clean (111) surface of copper, reaction RuO4 → RuO3* + O* at a full inhibitor layer of (dimethylamino)dimethyl(octyl)silane (bound by SiMe2(nOct)(NMe2) → SiC12H28N* + ½ H2; 1.3 per nm²), less one molecule per cell,, 1.48 nm² supercell by rev-vdW-DF2//r²SCAN+rVV10 (remark: not checked against measurements) → reaction energy (from the separated reactants to the adsorbed products) -2.45 eV